{"compound": "CsCd4As2I3", "space_group": "P-4m2", "system": "carriers: electrons", "method": "a calculation of masses (PBEsol's bands fitted to HSE06's, without spin-orbit coupling)", "smallest principal electron effective mass (HSE06) [m_0]": 0.15, "maximum eigenvalue of the electron effective mass tensor at the HSE06 level [m_0]": 0.22, "conduction-band DOS effective mass from HSE06 [m_0]": 0.16, "assured conduction-band density of states effective mass at the HSE06 level [m_0]": 0.16, "HSE06 conduction-band complexity factor": 1.0, "assured N_v*K* for electrons (HSE06)": 1.0}
{"compound": "LiCaSb", "space_group": "P-62m", "system": "carriers: both", "method": "a calculation of masses (PBEsol's bands fitted to HSE06's, with spin-orbit coupling)", "smallest principal electron effective mass (HSE06) [m_0]": 0.12, "maximum eigenvalue of the electron effective mass tensor at the HSE06 level [m_0]": 1.21, "conduction-band DOS effective mass from HSE06 [m_0]": 0.54, "assured conduction-band density of states effective mass at the HSE06 level [m_0]": 0.54, "HSE06 conduction-band complexity factor": 2.3, "assured N_v*K* for electrons (HSE06)": 2.3}
{"compound": "ZnGe4S5", "space_group": "P3m1", "system": "carriers: electrons", "method": "a calculation of masses (PBEsol's bands fitted to HSE06's, with spin-orbit coupling)", "smallest principal electron effective mass (HSE06) [m_0]": 0.38, "maximum eigenvalue of the electron effective mass tensor at the HSE06 level [m_0]": 0.54, "conduction-band DOS effective mass from HSE06 [m_0]": 1.47, "assured conduction-band density of states effective mass at the HSE06 level [m_0]": 1.47, "HSE06 conduction-band complexity factor": 6.6, "assured N_v*K* for electrons (HSE06)": 6.6}
{"compound": "AgCuS", "space_group": "Cmcm", "system": "carriers: electrons", "method": "a calculation of masses (PBEsol's bands fitted to HSE06's, with spin-orbit coupling)", "smallest principal electron effective mass (HSE06) [m_0]": 0.43, "maximum eigenvalue of the electron effective mass tensor at the HSE06 level [m_0]": 0.79, "conduction-band DOS effective mass from HSE06 [m_0]": 0.92, "assured conduction-band density of states effective mass at the HSE06 level [m_0]": 0.58, "HSE06 conduction-band complexity factor": 2.0, "assured N_v*K* for electrons (HSE06)": 1.3}